First-principles data

* Ni5Ir (C2/m): r²SCAN states at the Fermi level per eV per atom of its element (Ni 3d) 1.08, states at the Fermi level per eV per atom of its element (Ir 5d) 0.79
* intermetallic ZrPdAu4 (C2/m): r²SCAN states at the Fermi level per eV per atom of its element (Zr 4d) 0.74, states at the Fermi level per eV per atom of its element (Pd 4d) 0.23, states at the Fermi level per eV per atom of its element (Au 5d) 0.058
* intermetallic Er2Co3Ga9 (Cmcm): r²SCAN states at the Fermi level per eV per atom of its element (Er 5d) 0.45, states at the Fermi level per eV per atom of its element (Co 3d) 0.72, states at the Fermi level per eV per atom of its element (Ga 4s) 0.023, states at the Fermi level per eV per atom of its element (Ga 4p) 0.16
* Zr5VSb2 (zirconium vanadium antimonide) (I4/mcm): r²SCAN states at the Fermi level per eV per atom of its element (Zr 4d) 1.02, states at the Fermi level per eV per atom of its element (V 3d) 0.74, states at the Fermi level per eV per atom of its element (Sb 5s) 0.013, states at the Fermi level per eV per atom of its element (Sb 5p) 0.13